First-principles data

1. gas-phase dissociative ionization e⁻ + Ni(CO)2(NCMe) → Ni(CO)(NCMe) + CO⁺ + 2 e⁻, NCMe: acetonitrile: PBE0-D3(BJ)//ωB97X-D3(BJ) (remark: not checked against measurements) thermochemical threshold energy at 0 K 15.23 eV
2. diamond cubic Si (Fd-3m), Ge on Si's site next to interstitial C, charge -1, Cs symmetry, local vibrational mode: the highest of 2: r2SCAN share of the mode's kinetic energy (on the defect's C) 0.82, share of the mode's kinetic energy (on a Si 1.79 Å from the defect's C) 0.09, share of the mode's kinetic energy (on a Si 1.80 Å from the defect's C) 0.05, share of the mode's kinetic energy (on a Si 1.76 Å from the defect's C) 0.04, angle of the motion from a ⟨111⟩ direction (for the defect's C) 14 degrees
3. clean cobalt (0001) versus OH-terminated amorphous SiO2 (4.1 OH/nm²), initial uptake of tetrakis(dimethylamido)titanium with no inhibitor, precursor at 10 Pa: transition-state theory on r²SCAN+rVV10 (no better than guessing on published processes) (remark: this method missed its lab check on sticking probabilities; first steps on ideal surfaces, not a film's selectivity; one patch of a glass that a learned potential made; the slab has a lower form; this approach missed its lab check on selectivity; uptake on Co(0001) may be too high; uptake on SiO2 may be too high) log10 of the uptake rate on Co(0001) over that on SiO2 (150 °C) 0.0, log10 of the uptake rate on Co(0001) over that on SiO2 (250 °C) 0.0, log10 of the uptake rate on Co(0001) over that on SiO2 (350 °C) 0.6
4. pristine Ru(0001), surface Ru atom (bonded to 9 Ru, and to F of the adsorbate; level with the adsorbate-free surface's top heavy atom; one of 6 alike) beside reacted F2 (split into 2 × F (on Ru)), coverage 0.99 per nm²: RPBE ΔSCF on r²SCAN+rVV10 geometries (remark: its lab check passed, but had no case like this; other products may be lower) core-level Ru 3d5/2 binding energy (from the Fermi level, calibrated to one measured line) 279.75 eV, core-level Ru 3d5/2 binding-energy shift (relative to the substrate's own line) -0.25 eV
5. amorphous MoO3 with 4.1 OH per nm² (a model of molybdenum's native oxide), reaction [C4H9S]* + MoCl5 → Cl* + [C4H9S]MoCl4 at a full inhibitor layer of butanethiol (bound by BuSH + OH* → C4H9S* + H2O; 4.1 per nm²), 1.46 nm² cell: r²SCAN+rVV10 (remark: not checked against measurements; one patch of a glass that a learned potential made) reaction energy (from the separated reactants to the separated products) -0.23 eV
6. vapor-phase elimination of atomic H from HCN to give CN, parent molecule: hydrogen cyanide: B2GP-PLYP-D3(BJ)//ωB97X-D3(BJ) (remark: not checked against measurements) bond dissociation energy at 0 K 5.51 eV
7. β-Ga2O3, Al_Ga–Ga_i center, charge +1, at a 4-fold site of Ga, Cs symmetry, local vibrational mode: the only one: HSE06 at r²SCAN's lattice (remark: its lab check passed, but had no case like this; the structure may be metastable in r2SCAN) harmonic wavenumber 894 cm-1
8. tetragonal Pd4S (palladium sulfide) (P-421c), r2SCAN structure: PBEsol product ρλ of resistivity and mean free path (constant mean free path, along a) 18.1 ×10⁻¹⁶ Ω m², product ρλ of resistivity and mean free path (constant mean free path, along c) 34.0 ×10⁻¹⁶ Ω m², product ρλ of resistivity and mean free path (constant mean free path, from the conductivity's mean over directions) 21.4 ×10⁻¹⁶ Ω m²
9. SiF2N(CH3)2(ads) → N(CH3)2(ads) + SiF2(ads) on Mo3Si(110) with Si termination: harmonic transition-state theory on rev-vdW-DF2 (remark: this method missed its lab check on barriers) log10 of the forward rate constant in s⁻¹ (200 °C) 4.4, log10 of the forward rate constant in s⁻¹ (300 °C) 6.0, log10 of the forward rate constant in s⁻¹ (400 °C) 7.2, log10 of the backward rate constant in s⁻¹ (300 °C, per site at unit coverages) 10.8
10. Sb_ad on free-standing ML β-Sb: HSE06 (remark: such values missed their lab check) transition level above valence band (+1/0) -0.14 eV, transition level below conduction band (+1/0) 1.94 eV, transition level relative to the vacuum level (+1/0) -5.38 eV, transition level above valence band (0/-1) 1.35 eV, transition level below conduction band (0/-1) 0.45 eV, transition level relative to the vacuum level (0/-1) -3.89 eV
11. gas-phase reaction CH3CH2CH2CH3 → CH3CH2CH2 + CH3: RPBE//PBE0-D3(BJ) (remark: not checked against measurements) reaction enthalpy at 298 K 333.0 kJ/mol
12. a Si dangling bond (backed by two Si and one O) near the interface of HfO2 on Si(001), 0.6 Å into the Si from interface 2, the lower (001) face of Si against HfO2, total charge 0, reaction: Si-H + H′2 → Si-H′ + HH′: r2SCAN (remark: one path at one site in one model; the products have a lower arrangement; the same calculation in HSE06 missed its lab check) energy of the final state relative to the neutral passivated site alone and H2 in the gas 0.81 eV
13. metal–ferroelectric–metal stack (P4mm BaTiO3 (001) film, IrAl (001) electrodes with Ir termination, short-circuited), 16 cation planes thick, ending in TiO2 below and BaO above, CsCl-type IrAl strained to fit the film, abrupt single-domain model, polarized away from the top interface: LDA on r²SCAN+rVV10 geometries (remark: not checked against measurements; the electrode is strained by up to 6.2%; carriers spilled into the film in r2SCAN+rVV10, so barriers and fields reflect a pinned band edge, not the interface) out-of-plane electric field in the film (negative if it opposes the polarization) 0.3 MV/cm
14. amorphous InGaZnO4 of low density (5.24 g/cm³), O atom (bonded to 2 In and 2 Ga; to 2 In and 1 Ga without the defect; 3.88 Å from the defect) at an O vacancy holding one H (charge -1; as H on metal; the missing O was bonded to 1 Ga and 2 Zn; nearest metals Zn at 1.3 Å, Zn at 1.6 Å, Ga at 1.7 Å, In at 3.1 Å and Zn at 3.5 Å): HSE06 on r²SCAN geometries (remark: such values missed their lab check; a learned potential made the glass; metals trap two of the electrons, and in HSE06 such forms are almost never as stable as charge +1) quadrupole coupling C_Q of ¹⁷O 3.72 MHz
15. layer of (100)-oriented o-HfO2 with an amorphous SiO2 underlayer, model's 57 O atoms bonded to two Si in the amorphous SiO2 in a stack: PBEsol on HSE06 geometries (remark: atoms' shifts narrowly missed their lab check; one small model of the interface; includes this model's interface dipole) mean initial-state O 1s binding-energy shift (relative to the mean line inside the orthorhombic HfO2) 0.07 eV, lowest initial-state O 1s binding-energy shift (relative to the mean line inside the orthorhombic HfO2) -0.37 eV, highest initial-state O 1s binding-energy shift (relative to the mean line inside the orthorhombic HfO2) 0.58 eV
16. gaseous P2, name: diphosphorus: r²SCAN-D4//ωB97X-D3(BJ) (remark: this method's mean absolute error is over its lab check's limit) vertical ionization energy 10.59 eV
17. hydroxylated (001) face of anatase-phase TiO2 bearing 4.7 terminal OH groups per square nanometer, O atom (in C9H21O3Ti; bonded to C and Ti; accepting an H bond from O; one of 3 alike) of the adsorbed product of the step O-H* + Ti(OiPr)4 → O-Ti(OiPr)3* + iPrOH, coverage 0.78 per nm²: r²SCAN+rVV10 (remark: the real surface's full reconstruction is left out; the product may have lower forms) bond length O-C 1.44 Å, bond length O-Ti 1.89 Å, hydrogen-bond length from H to its acceptor (accepted from O) 1.52 Å, height above the adsorbate-free surface's top heavy atom 1.5 Å
18. amorphous Al2O3 with 7.2×10¹⁴ OH/cm², reaction O-H* + RuCpEt(CO)2 → O-RuEt(CO)2* + CpH (RuCpEt(CO)2 = dicarbonyl(cyclopentadienyl)(ethyl)ruthenium), 1.11 nm² cell: r²SCAN+rVV10 (remark: one patch of a glass that a learned potential made; the slab has a lower form) length of the new Ru-O bond in the product 2.12 Å
19. gaseous FeOF, name: fluorooxoiron: ωB97M-V//ωB97X-D3(BJ) Fe 3d share of the extra electron's orbital in the relaxed anion 100 %, root-mean-square radius of the extra electron's orbital in the relaxed anion 0.8 Å
20. the reaction Mo(NH)I* → Mo(NH)* + I* on Mo/N-terminated β-Mo2N(001): harmonic transition-state theory on RPBE//rev-vdW-DF2 (remark: the program warned about an electronic state) log10 of the forward rate constant in s⁻¹ (200 °C) 7.0, log10 of the forward rate constant in s⁻¹ (300 °C) 8.0, log10 of the forward rate constant in s⁻¹ (400 °C) 8.7, log10 of the backward rate constant in s⁻¹ (300 °C, per site at unit coverages) 11.7
21. the reactant complex of the gas-phase oxidative addition Ir(EtCp) + HCl → IrH(EtCp)Cl, triplet: r²SCAN-D4//ωB97X-D3(BJ) (remark: not checked against measurements; strong spin-orbit coupling is left out) enthalpy at 298 K relative to the separated reactants -88.0 kJ/mol
22. the reaction Mo(CH2CHCH2)Cp(CO)2* → Mo(CH2CHCH2)Cp(CO)* + CO* on Mo(110) precovered with 1.7 CH2CHCH2 per nm², 1.75 nm² cell: harmonic transition-state theory on r²SCAN+rVV10//rev-vdW-DF2 (remark: the same calculation in rev-vdW-DF2 missed its lab check on clean surfaces' barriers; an adsorbed state may be short-lived; may be too fast, as any rise to the separated fragments isn't counted) log10 of the forward rate constant in s⁻¹ (200 °C) 12.2, log10 of the forward rate constant in s⁻¹ (300 °C) 12.3, log10 of the forward rate constant in s⁻¹ (400 °C) 12.4
23. gas-phase dissociative ionization e⁻ + InMe2Et → InMe2 + C2H5⁺ + 2 e⁻: B2GP-PLYP-D3(BJ)//ωB97X-D3(BJ) (remark: not checked against measurements) thermochemical threshold energy at 0 K 10.51 eV
24. isolated neutral Ca–Cs atom pair, lowest electronic state found, relative to the separate atoms: scalar-relativistic r²SCAN (remark: not checked against measurements) interaction energy (3.25 Å apart) 0.318 eV, interaction energy (3.5 Å apart) 0.143 eV, interaction energy (3.75 Å apart) 0.039 eV, interaction energy (4 Å apart) -0.128 eV
25. amorphous SiBCN containing 8 atomic percent hydrogen (modeled as Si28B24N54C8H10), reaction B-N + NH3 → B-NH2 + H-N of one molecule with one B-N bond, at one 1.45 Å bond picked as typical, with the attacked B bonded to 2 N and 1 C, and the leaving N to 1 B and 2 Si at angles of 104° and 116° to the bond: r²SCAN on r²SCAN+rVV10 geometries (remark: not checked against measurements; the glass is a bond-switching model; other bonds change too; this glass's gap and easiest reactions may be those of defects) energy of the molecule beside the bond before it reacts (relative to the free gas and the empty glass) -1.02 eV
26. polar orthorhombic (Pca21) ZrO2 with Zn on 3.12% of the cation sites and compensating vacancies on 1.56% of the O sites, (111) film at 0% biaxial strain, one quasi-random Zr31ZnO63 cell, single domain, axis 1 the long one and 3 along the polarization as counted from fluorite: r2SCAN (remark: not checked against measurements) piezoelectric constant d33,f of a clamped film (along its normal) -2.45 pm/V
27. bare W(110), reaction Hf(NMe2)4 → Hf(NMe2)3* + NMe2* (Hf(NMe2)4 = tetrakis(dimethylamido)hafnium) at a full inhibitor layer of methanethiol (bound by MeSH → CH3S* + ½ H2; 8.1 per nm²), less one molecule per cell,, 1.48 nm² cell: rev-vdW-DF2//r²SCAN+rVV10 (remark: not checked against measurements; the inhibitors move aside, over an unknown barrier; the reference layer relaxed to a lower form) reaction energy (from the separated reactants to the adsorbed products) 2.35 eV
28. [Pd(NH3)3(OH)]+ in water, square planar, singlet: B3LYP-D4/C-PCM with 12 explicit outer waters mean bond length from Pd to ammonia 2.059 Å, mean bond length from Pd to hydroxide 2.037 Å, number of hydrogen bonds donated to the outer waters 9, number of hydrogen bonds accepted from the outer waters 2
29. M-phase (P21/c) HfO2 (010) film with 6 layers of metal ions and vacuum on both sides, with 1 HCl taken up on each face per 26 Å² cell: r²SCAN+rVV10 (remark: not checked against measurements; sensitive to the arrangement of H) magnitude of the difference between its faces' vacuum levels 0.00 eV, change in ionisation energy from the bare film (from the bulk band edge, mean of both faces) 0.09 eV
30. tBuOH adsorbed on α-cristobalite SiO2(101) with 4.9 single silanols per nm², coverage 0.61 per nm², intact: r²SCAN+rVV10 net Bader charge on the adsorbate 0.05 e, vacuum level shift on adsorption -0.43 eV
31. dissociation of adsorbed CHCHO into adsorbed C2H2 and O on Co(0001): rev-vdW-DF2 (remark: this method missed its lab check) activation barrier from the adsorbed reactant 0.69 eV
32. cubic intermetallic RuAl (Pm-3m), molybdenum atoms randomly occupying aluminum lattice sites, 11.8 per 100 lattice sites, or 24% of the Al sites, atoms at rest, averaged over directions: PBEsol + Kubo-Greenwood (remark: not checked against measurements) residual resistivity 135 μΩ cm, residual resistivity per defect concentration 11 μΩ cm per % of sites